short-circuited Mo(110)/Hf0.5Zr0.5O2(001)/Mo(110) capacitor with a polar Pca2_1 film, 8 cation planes thick, ordered alloy, bcc Mo strained to fit the film, abrupt single-domain model, polarization counted from cubic fluorite, with W in place of all the outermost cations and 1 O added for each outermost cation at its top interface, polarized away from the top interface, planes counted from the interface that the polarization points away from
functional: r2SCAN+rVV10
remark: not checked against measurements; the film became distorted at an interface
electronic density of states D(EF) in cation layer 7: 0.0068 per eV per cation
electronic density of states D(EF) in cation layer 8: 0.15 per eV per cation